Gd₃SbO₇ (Cmcm) by r²SCAN → K0 165 GPa